{"formula": "the reaction cyclo[C(CO)CHCHCHCH]* → cyclo[C(CO)CCHCHCH]* + H* on Pt(111)", "xc": "optB88-vdW//rev-vdW-DF2", "remark": "the same calculation in rev-vdW-DF2 missed its lab check", "activation energy from the adsorbed reactant [eV]": 1.34, "transition-state energy referenced to the vapor-phase reactant [eV]": -1.67}